First-principles data

Formula, Space group, Case, Theory, Remark, Result
gas-phase dissociation NiCpH → NiH + Cp, -, -, CCSD(T)//ωB97X-D3(BJ), not checked against measurements, energy required to break the bond at T = 0 K 3.15 eV
gas-phase reaction Ag(hfac)(PEt3) → Ag(hfac) + PEt3, -, hfac: hexafluoroacetylacetonato, a collision-limit estimate on r2SCAN-D4//PBE0-D3(BJ), not checked against measurements, "log10 k∞ (s⁻¹), upper bound, 200 °C -3.6; log10 k∞ (s⁻¹), upper bound, 300 °C 0.4; log10 k∞ (s⁻¹), upper bound, 400 °C 3.1"
solid Ni(S2CNEt2)2, -, "crystal of discrete molecules packed in P21/c, 2 f.u. in the primitive cell", r2SCAN-D4//rev-vdW-DF2, the same calculation in rev-vdW-DF2 missed its lab check on differences between like compounds, "ΔE_sub (static, no vibrations) 153.7 kJ mol⁻¹; enthalpy change on sublimation at 298 K 150.5 kJ mol⁻¹; D4 term of the sublimation energy excluding zero-point and thermal effects 82.4 kJ mol⁻¹"
InGaZnO4, P2/m, "technetium at the gallium position, ordered cation arrangement, net magnetization 3 μB (q = +1), 4 μB (q = 0)", HISS + one-dimensional multiphonon theory with HSE06 coupling, "other routes probably dominate; such values missed their lab check badly, and real capture can be far faster", direct MPE electron capture cross section at 300 K (initial charge +1) 4.9e-14 cm²; hole capture cross section by direct multiphonon emission at 300 K for the defect in charge state 0 1.5e-23 cm²
4H-SiC, -, "copper replacing carbon (CuC), 4H, C(k) site, q = +3, off-center Cu, no phonon-carrier scattering, n_def = 1×10²⁰ cm⁻³, orientational average", r2SCAN + T-matrix and Boltzmann transport, this method missed its lab check on dopants that give free carriers; the defect's scattering is probably a little low; may not be converged in the phonon mesh, lattice thermal conductivity κL at 200 K 229 W/mK; lattice thermal conductivity κL at 400 K 114 W/mK; lattice thermal conductivity κL at 600 K 81.8 W/mK
the gas-phase insertion MoOCl3 + SiCl2 → MoO(SiCl3)Cl2, -, -, ωB97X-D3(BJ), -, "transition-state entropy at 298 K and 1 bar (relative to the separated reactants, doublet path, step 2 of 2) -190.1 J/(mol K); zero-point contribution to the transition-state enthalpy (relative to the separated reactants, doublet path, step 2 of 2) 5.7 kJ/mol"
K adatom on a free-standing 1H-WS2 monolayer with a V_S2 column vacancy (top and bottom S of the same column missing), -, -, r2SCAN+rVV10, this method missed its lab check, "adsorption energy at the most stable site, relative to the isolated atom (positive = bound) 2.64 eV; relative energy of the permeation transition state (reference: isolated atom) 6.59 eV; energy at the most stable site relative to bulk K -1.72 eV; formation energy of the pass-through transition state, referenced to bulk K 7.51 eV; lowest-energy-site energy with respect to an adatom on the pristine monolayer -1.16 eV; ΔETS for passing through the sheet (ref. adatom on pristine sheet) 8.07 eV"
AlHI2(a) → AlHI(a) + I(a) on the Mo(110) facet, -, -, rev-vdW-DF2, this method puts whole depositions too far uphill; a bond is so stretched that an adsorbate may be little more than its pieces; an adsorbate has partly split, ΔrE for separately adsorbed species -0.20 eV
Σ15 (5-12)[11-2] symmetric tilt grain boundary in CsCl-type IrAl, -, -, r2SCAN, not checked against measurements, interfacial work of separation 3.55 J/m2
H-covered Si(001)-2×1, -, "reaction Cl(g) + H* → HCl(g) (abstraction by a radical) at a surface Ge atom next to Si, 2.36 nm² cell", HSE06-D3(BJ)//r2SCAN+rVV10 with a CCSD(T) cluster correction, not checked against measurements, "E_rxn (separated products vs. separated reactants) -1.26 eV; E(adsorbed products) − E(separated reactants), before desorption -1.44 eV; ΔE_des of the gaseous product 0.19 eV"
gas-phase dissociative ionization e⁻ + Ni(CO)2(NMe3) → Ni(CO)(NMe3)⁺ + CO + 2 e⁻, -, -, r2SCAN-D4//ωB97X-D3(BJ), not checked against measurements; the double hybrid and the other functionals disagree, thermochemical threshold at 0 K 8.29 eV
reaction WF6(g) + 10 SiH3Cl(g) → WSi2(s) + 5 SiCl2(g) + 3 SiF2(g) + 15 H2(g), -, -, rev-vdW-DF2, "this method missed its lab check, putting depositions too far uphill", "ΔE_elec of reaction 4.69 eV; free energy change of the reaction at 200 °C, 1 bar of each gas -3.37 eV; free energy change of the reaction at 300 °C, 1 bar of each gas -4.86 eV; free energy change of the reaction at 400 °C, 1 bar of each gas -6.37 eV"